Computed values

With HSE, we obtain for Li3CuO2 (P42/mcm) a calculated E_gap of 3.13 eV.